MgGa2N2 (space group P63/mmc) by HSE -> calculated direct band gap 2.78 eV
Mn5Si (space group C2/m), (101) slab by r²SCAN -> γ_surf 1.9 J m⁻²
Ba4MgTeO8 (space group Cmmm) by r²SCAN+rVV10 -> modulus of rigidity (G) 47 GPa, elastic modulus 123 GPa
MnIrSi (space group Pnma) by r²SCAN -> formation energy from the elements -0.7 eV/atom